Calculated properties

crystal & case & method & remark & mean bond length of Ba [Å] & shortest bond of Ba [Å] & effective coordination number of Ba & largest displacement of Ba from its ideal site [Å] & mean bond length of K [Å] & shortest bond of K [Å] \\
\hline
perovskite BaZrO3 with 1 La for Ba and 1 K for Ba in 8 formula units & lowest arrangement found, stress-free, space group P-4m2 & r2SCAN+rVV10 & not checked against measurements & 2.914 & 2.756 & 11.1 & 0.04 & 2.984 & 2.812 \\